Calculated properties

- CsYVCl6 (P312, No. 149): r²SCAN+U+rVV10 shifted to the HSE06 gap photon energy at which the direct absorption coefficient reaches 1 μm⁻¹ 4.35 eV, calculated blueshift of the absorption onset from the bandgap 0.20 eV, photon energy at which the direct absorption coefficient reaches 10 μm⁻¹ 6.89 eV, direct optical absorption coefficient α at λ = 589 nm 0.00 per μm, limiting efficiency of a 0.5-micrometre-thick solar cell based on the direct absorption spectrum 0.0 %
- NaSr3TaO6 (R-3c, No. 167): r²SCAN shifted to the HSE06 gap photon energy at which the direct absorption coefficient reaches 1 μm⁻¹ 5.66 eV, calculated blueshift of the absorption onset from the bandgap 0.20 eV, photon energy at which the direct absorption coefficient reaches 10 μm⁻¹ 5.83 eV, direct optical absorption coefficient α at λ = 589 nm 0.00 per μm, limiting efficiency of a 0.5-micrometre-thick solar cell based on the direct absorption spectrum 0.0 %
- Ba4US6 (R-3c): r²SCAN+rVV10 shifted to the HSE06 gap photon energy at which the direct absorption coefficient reaches 1 μm⁻¹ 2.81 eV, calculated blueshift of the absorption onset from the bandgap 0.13 eV, photon energy at which the direct absorption coefficient reaches 10 μm⁻¹ 4.38 eV, direct optical absorption coefficient α at λ = 589 nm 0.00 per μm, limiting efficiency of a 0.5-micrometre-thick solar cell based on the direct absorption spectrum 5.3 %
- Si(NH3)2F4 (P21/c): r²SCAN+rVV10 shifted to the HSE06 gap photon energy at which the direct absorption coefficient reaches 1 μm⁻¹ 8.90 eV, calculated blueshift of the absorption onset from the bandgap 0.03 eV, photon energy at which the direct absorption coefficient reaches 10 μm⁻¹ 10.07 eV, direct optical absorption coefficient α at λ = 589 nm 0.00 per μm, limiting efficiency of a 0.5-micrometre-thick solar cell based on the direct absorption spectrum 0.0 %
- CsP4N7 (Pnma, No. 62): r²SCAN shifted to the HSE06 gap photon energy at which the direct absorption coefficient reaches 1 μm⁻¹ 5.41 eV, calculated blueshift of the absorption onset from the bandgap 0.19 eV, photon energy at which the direct absorption coefficient reaches 10 μm⁻¹ 6.22 eV, direct optical absorption coefficient α at λ = 589 nm 0.00 per μm, limiting efficiency of a 0.5-micrometre-thick solar cell based on the direct absorption spectrum 0.0 %
- NaTbSiS4 (P21/m, No. 11): r²SCAN shifted to the HSE06 gap (remark: 4f levels left out) photon energy at which the direct absorption coefficient reaches 1 μm⁻¹ 3.92 eV, calculated blueshift of the absorption onset from the bandgap 0.58 eV, photon energy at which the direct absorption coefficient reaches 10 μm⁻¹ 4.47 eV, direct optical absorption coefficient α at λ = 589 nm 0.00 per μm, limiting efficiency of a 0.5-micrometre-thick solar cell based on the direct absorption spectrum 0.3 %
- ordered KSr0.5Ca0.5F3 (P21/c, No. 14): r²SCAN shifted to the HSE06 gap photon energy at which the direct absorption coefficient reaches 1 μm⁻¹ 8.75 eV, calculated blueshift of the absorption onset from the bandgap 0.04 eV, photon energy at which the direct absorption coefficient reaches 10 μm⁻¹ 9.41 eV, direct optical absorption coefficient α at λ = 589 nm 0.00 per μm, limiting efficiency of a 0.5-micrometre-thick solar cell based on the direct absorption spectrum 0.0 %
- TlMgInBr6 (P312, No. 149): r²SCAN+rVV10 shifted to the HSE06 gap photon energy at which the direct absorption coefficient reaches 1 μm⁻¹ 3.40 eV, calculated blueshift of the absorption onset from the bandgap 0.17 eV, photon energy at which the direct absorption coefficient reaches 10 μm⁻¹ 4.22 eV, direct optical absorption coefficient α at λ = 589 nm 0.00 per μm, limiting efficiency of a 0.5-micrometre-thick solar cell based on the direct absorption spectrum 1.8 %
- K2SeS2O6 (P21/c, No. 14): r²SCAN shifted to the HSE06 gap photon energy at which the direct absorption coefficient reaches 1 μm⁻¹ 4.44 eV, calculated blueshift of the absorption onset from the bandgap 0.03 eV, photon energy at which the direct absorption coefficient reaches 10 μm⁻¹ 5.79 eV, direct optical absorption coefficient α at λ = 589 nm 0.00 per μm, limiting efficiency of a 0.5-micrometre-thick solar cell based on the direct absorption spectrum 0.0 %
- C14H18N6 (P-1, No. 2): r²SCAN+rVV10 shifted to the HSE06 gap photon energy at which the direct absorption coefficient reaches 1 μm⁻¹ 5.22 eV, calculated blueshift of the absorption onset from the bandgap 0.20 eV, photon energy at which the direct absorption coefficient reaches 10 μm⁻¹ 5.73 eV, direct optical absorption coefficient α at λ = 589 nm 0.00 per μm, limiting efficiency of a 0.5-micrometre-thick solar cell based on the direct absorption spectrum 0.0 %
- C7H3NF2 (P-1, No. 2): r²SCAN+rVV10 shifted to the HSE06 gap photon energy at which the direct absorption coefficient reaches 1 μm⁻¹ 4.58 eV, calculated blueshift of the absorption onset from the bandgap 0.10 eV, photon energy at which the direct absorption coefficient reaches 10 μm⁻¹ 4.61 eV, direct optical absorption coefficient α at λ = 589 nm 0.00 per μm, limiting efficiency of a 0.5-micrometre-thick solar cell based on the direct absorption spectrum 0.0 %
- MnP2O8 (C2/c): r²SCAN+U shifted to the HSE06 gap photon energy at which the direct absorption coefficient reaches 1 μm⁻¹ 3.42 eV, calculated blueshift of the absorption onset from the bandgap 0.06 eV, photon energy at which the direct absorption coefficient reaches 10 μm⁻¹ 3.64 eV, direct optical absorption coefficient α at λ = 589 nm 0.00 per μm, limiting efficiency of a 0.5-micrometre-thick solar cell based on the direct absorption spectrum 1.6 %
- CaC8O4F4·4H2O (P21/m, No. 11): r²SCAN+rVV10 shifted to the HSE06 gap photon energy at which the direct absorption coefficient reaches 1 μm⁻¹ 4.63 eV, calculated blueshift of the absorption onset from the bandgap 0.06 eV, photon energy at which the direct absorption coefficient reaches 10 μm⁻¹ 4.65 eV, direct optical absorption coefficient α at λ = 589 nm 0.00 per μm, limiting efficiency of a 0.5-micrometre-thick solar cell based on the direct absorption spectrum 0.0 %
- Ga4SnS7 (Pmn21): r²SCAN shifted to the HSE06 gap photon energy at which the direct absorption coefficient reaches 1 μm⁻¹ 3.70 eV, calculated blueshift of the absorption onset from the bandgap 0.11 eV, photon energy at which the direct absorption coefficient reaches 10 μm⁻¹ 3.83 eV, direct optical absorption coefficient α at λ = 589 nm 0.00 per μm, limiting efficiency of a 0.5-micrometre-thick solar cell based on the direct absorption spectrum 0.5 %
- BaAs2S4 (Cc, No. 9): r²SCAN+rVV10 shifted to the HSE06 gap photon energy at which the direct absorption coefficient reaches 1 μm⁻¹ 2.91 eV, calculated blueshift of the absorption onset from the bandgap 0.10 eV, photon energy at which the direct absorption coefficient reaches 10 μm⁻¹ 3.24 eV, direct optical absorption coefficient α at λ = 589 nm 0.00 per μm, limiting efficiency of a 0.5-micrometre-thick solar cell based on the direct absorption spectrum 5.5 %
- V6O5F19 (P1, No. 1): r²SCAN+U+rVV10 shifted to the HSE06 gap photon energy at which the direct absorption coefficient reaches 1 μm⁻¹ 4.03 eV, calculated blueshift of the absorption onset from the bandgap 0.46 eV, photon energy at which the direct absorption coefficient reaches 10 μm⁻¹ 4.10 eV, direct optical absorption coefficient α at λ = 589 nm 0.00 per μm, limiting efficiency of a 0.5-micrometre-thick solar cell based on the direct absorption spectrum 0.1 %
- C14H14CuN2O6 (P-1, No. 2): r²SCAN+rVV10 shifted to the HSE06 gap photon energy at which the direct absorption coefficient reaches 1 μm⁻¹ 3.86 eV, calculated blueshift of the absorption onset from the bandgap 0.00 eV, photon energy at which the direct absorption coefficient reaches 10 μm⁻¹ 6.25 eV, direct optical absorption coefficient α at λ = 589 nm 0.00 per μm, limiting efficiency of a 0.5-micrometre-thick solar cell based on the direct absorption spectrum 0.1 %
- K3Tm2BiSe6 (C2/m, No. 12): r²SCAN+rVV10 shifted to the HSE06 gap (remark: 4f levels left out) photon energy at which the direct absorption coefficient reaches 1 μm⁻¹ 3.56 eV, calculated blueshift of the absorption onset from the bandgap 0.22 eV, photon energy at which the direct absorption coefficient reaches 10 μm⁻¹ 3.67 eV, direct optical absorption coefficient α at λ = 589 nm 0.00 per μm, limiting efficiency of a 0.5-micrometre-thick solar cell based on the direct absorption spectrum 0.9 %
- Rb3Mn2I2Br5 (I4/mmm, No. 139): r²SCAN+U+rVV10 shifted to the HSE06 gap photon energy at which the direct absorption coefficient reaches 1 μm⁻¹ 4.42 eV, calculated blueshift of the absorption onset from the bandgap 0.31 eV, photon energy at which the direct absorption coefficient reaches 10 μm⁻¹ 4.79 eV, direct optical absorption coefficient α at λ = 589 nm 0.00 per μm, limiting efficiency of a 0.5-micrometre-thick solar cell based on the direct absorption spectrum 0.0 %
- HgMnTeO6 (P312, No. 149): r²SCAN+U shifted to the HSE06 gap photon energy at which the direct absorption coefficient reaches 1 μm⁻¹ 3.42 eV, calculated blueshift of the absorption onset from the bandgap 0.65 eV, photon energy at which the direct absorption coefficient reaches 10 μm⁻¹ 3.67 eV, direct optical absorption coefficient α at λ = 589 nm 0.00 per μm, limiting efficiency of a 0.5-micrometre-thick solar cell based on the direct absorption spectrum 1.2 %
- ScInW2O8 (P-3m1, No. 164): r²SCAN+U shifted to the HSE06 gap photon energy at which the direct absorption coefficient reaches 1 μm⁻¹ 4.47 eV, calculated blueshift of the absorption onset from the bandgap 0.13 eV, photon energy at which the direct absorption coefficient reaches 10 μm⁻¹ 5.16 eV, direct optical absorption coefficient α at λ = 589 nm 0.00 per μm, limiting efficiency of a 0.5-micrometre-thick solar cell based on the direct absorption spectrum 0.0 %
- TiOSCl6 (P-1): r²SCAN+U+rVV10 shifted to the HSE06 gap photon energy at which the direct absorption coefficient reaches 1 μm⁻¹ 3.70 eV, calculated blueshift of the absorption onset from the bandgap 0.07 eV, photon energy at which the direct absorption coefficient reaches 10 μm⁻¹ 3.93 eV, direct optical absorption coefficient α at λ = 589 nm 0.00 per μm, limiting efficiency of a 0.5-micrometre-thick solar cell based on the direct absorption spectrum 0.5 %
- NiGa2SnO6 (R3, No. 146): r²SCAN+U shifted to the HSE06 gap photon energy at which the direct absorption coefficient reaches 1 μm⁻¹ 4.28 eV, calculated blueshift of the absorption onset from the bandgap 0.76 eV, photon energy at which the direct absorption coefficient reaches 10 μm⁻¹ 5.09 eV, direct optical absorption coefficient α at λ = 589 nm 0.00 per μm, limiting efficiency of a 0.5-micrometre-thick solar cell based on the direct absorption spectrum 0.1 %
- C14H12N2O8 (P-1, No. 2): r²SCAN+rVV10 shifted to the HSE06 gap photon energy at which the direct absorption coefficient reaches 1 μm⁻¹ 3.47 eV, calculated blueshift of the absorption onset from the bandgap 0.08 eV, photon energy at which the direct absorption coefficient reaches 10 μm⁻¹ 4.41 eV, direct optical absorption coefficient α at λ = 589 nm 0.00 per μm, limiting efficiency of a 0.5-micrometre-thick solar cell based on the direct absorption spectrum 1.2 %